crystal	symmetry	system	theory	remark	Fermi contact term for ⁶⁹Ga [MHz]	axial hyperfine coupling constant b of ⁶⁹Ga (with A∥ = a + 2b) [MHz]
GaAs (gallium monoarsenide)	-	tungsten interstitial, charge +2, spin 1, about C3v symmetry, nucleus: Ga with 4 As at 2.44 to 2.50 Å, 4.69 Å from the atom with the most spin, mean of 3 alike	DD-PBE0 on HSE06 geometries	the isotropic part lacks core polarization	-7.45	-0.37
GaN (gallium mononitride)	-	molybdenum substitutional on gallium, charge +2, spin 1/2, about Cs symmetry, nucleus: Ga with 4 N at 1.93 to 2.03 Å, 3.26 Å from the atom with the most spin, mean of 2 alike	DD-PBE0 on HSE06 geometries	the isotropic part lacks core polarization	56.9	4.84
β-gallium sesquioxide	-	lead substitutional on gallium, charge 0, spin 1/2, on the Ga site with 6 O at a mean 2.00 Å, about Cs symmetry, nucleus: Ga with 6 O at 1.92 to 2.08 Å, 6.13 Å from the atom with the most spin, mean of 2 alike	r2SCAN on HSE06 geometries	this charge is never the stable one; the isotropic part lacks core polarization; in a test radical the isotropic part was over 25% off the all-electron value	16.7	0.20
rutile tin(IV) oxide	No. 136	defect pair of a gallium substitutional on tin and a zinc substitutional on tin, charge -2, spin 1/2, about Cs symmetry, nucleus: Ga with 6 O at 1.93 to 2.09 Å, part of the defect, 2.09 Å from the atom with the most spin	HSE	the isotropic part lacks core polarization	-46.5	-0.37
HfZrO$_{4}$ (hafnium zirconate)	No. 7	defect pair of a gallium substitutional on hafnium and an oxygen vacancy defect, polar orthorhombic phase, Hf and Zr in alternate (001) planes, charge 0, spin 1/2, on the O site with 2 Hf and 1 Zr at a mean 2.11 Å, about C1 symmetry, nucleus: Ga with 5 O at 1.99 to 2.27 Å, part of the defect and with the most spin	DD-PBE0 on HSE06 geometries	this charge is never the stable one; the isotropic part lacks core polarization	3317	47.1
monoclinic zirconium(IV) oxide	-	gallium substitutional on zirconium, charge +1, spin 1, about C1 symmetry, nucleus: Ga with 5 O at 1.89 to 2.13 Å, part of the defect, 2.13 Å from the atom with the most spin	DD-PBE0 on HSE06 geometries	a lower, rearranged state exists; the isotropic part lacks core polarization	-46.8	0.55
GaP (gallium monophosphide)	-	defect pair of a magnesium substitutional on gallium and a phosphorus vacancy defect, charge -3, spin 1/2, about Cs symmetry, nucleus: Ga with 3 P at 2.42 to 2.51 Å and 1 Mg at 2.95 Å, with the most spin, mean of 2 alike	HSE	the isotropic part lacks core polarization	1897	31.3
α-quartz silicon(IV) oxide	No. 154	defect pair of a gallium substitutional on silicon and a zirconium substitutional on silicon, charge 0, spin 1/2, about C1 symmetry, nucleus: Ga with 4 O at 1.75 to 1.93 Å, part of the defect, 1.93 Å from the atom with the most spin	DD-PBE0 on HSE06 geometries	HSE06, which gave the structure, may spread the hole too far; the isotropic part lacks core polarization	-65.4	-1.16